{"compound": "SrSeO3", "space_group": "#62", "system": "p-type transport", "method": "r2SCAN with spin–orbit coupling", "highest power factor normalised by the relaxation time at room temperature [×10¹⁰ W/(m K² s)]": 19, "highest power factor normalised by the relaxation time at 600 K [×10¹⁰ W/(m K² s)]": 32, "highest power factor normalised by the relaxation time at 900 K [×10¹⁰ W/(m K² s)]": 37}
{"compound": "TlPt2S3", "space_group": "#164", "method": "DFT (r2SCAN)", "Tl root mean square displacement (1D RMSD) at 0 K [Å]": 0.044, "Pt root mean square displacement (1D RMSD) at 0 K [Å]": 0.032, "S root mean square displacement (1D RMSD) at 0 K [Å]": 0.048}